Calculated properties

Au3 Hf1 (#139) | r2SCAN | ΔE_f: -0.4 eV/atom
S6 Sb2 U1 (#12) | r2SCAN+rVV10 | hole mass along the b-axis: 2.4 m_0 | effective mass of holes at 21° to the ab-plane normal: 9.8 m_0 | hole effective mass along [101̄]: 42 m_0
CrSbSe (P21/c) | r2SCAN | modulus of the antimony nuclear quadrupole coupling e²Qq/h: 708 MHz | highest ν_NQR(Sb): 211 MHz | principal component of the electric field gradient at the selenium site: 17.9 ×10²¹ V/m² | asymmetry parameter η of the Se EFG tensor: 0.29
Si1 Sn1 Y2 (#38) | r2SCAN | R(450 nm): 46 % | R(550 nm): 42 % | R(633 nm): 40 % | R(650 nm): 40 %